cubic AlGeV$_{6}$ [Pm-3, no. 200] | HSE (remark: doubtful) | net magnetic moment μ 0.33 μB/atom
rhombohedral F$_{3}$O$_{3}$Rb$_{3}$W [R3, no. 146], applied [1-100]–[11-20] shear of +3% | r²SCAN | static dielectric constant ε$_{0}$ 7.3
VSnO2 [R-3m] | LDA+U | net magnetic moment μ 0.50 μB/atom
VRuSi [I4mm], on the lattice of MoRuSi | HSE | density of states N(E) averaged over approximately E$_{F}$ ± 0.2 eV 0.578 states/eV per atom | ⟨v$_{F}$⟩ 3.884 10⁵ m/s
Mg2STe [R-3m] | r²SCAN | mass density 3.963 g cm⁻³ | average nearest-neighbour interatomic distance 2.772 Å | length of lattice vector a 3.950 Å | unit cell dimension c 38.74 Å | average distance from the Mg site to its 6 nearest neighbors 2.797 Å
trigonal Ge$_{3}$S$_{3}$Se$_{2}$Te [P3m1, no. 156] | rVV10 | enthalpy of formation -0.15 eV per atom
tetragonal F$_{4}$Rb$_{2}$V [I4/mmm, no. 139] | r²SCAN+D3(BJ) | net magnetic moment μ 0.00 μB/atom
orthorhombic Rh$_{5}$Ti [Cmmm, no. 65] | GGA-PBEsol | wavenumber of the lowest-lying optical phonon at the Brillouin zone centre (negative if imaginary) 143.8 cm^-1
tetragonal SeSiZr [P4/nmm, no. 129] | r²SCAN | C$_{44}$ 68.24 GPa | highest Gamma-point phonon wavenumber of the calculated cell 380.7 cm^-1 | Voigt-Reuss-Hill Poisson ratio ν$_{VRH}$ 0.174 | longitudinal sound speed in the polycrystalline material 5.224 km/s | transverse wave speed c$_{T}$ in a polycrystalline solid 3.283 km/s | Debye temperature derived from elastic moduli 402.7 K
tetragonal Cu$_{2}$GeMgSe$_{4}$ [I-42m, no. 121], uniaxially strained by -1.5% along [001] | LDA+U | theoretical energy gap 0.40 eV
trigonal BaIrO$_{6}$Si [P312, no. 149], uniaxially strained by +2% along [11-20] | HSE | maximum local spin moment 1.354 Bohr magnetons | energy relative to the unstrained structure 2.947 meV/atom | uniaxial normal stress (compression negative) 3.492 GPa
tetragonal Pt$_{2}$ScZn [P4/mmm, no. 123] | GGA-PBEsol | incompressibility 172 GPa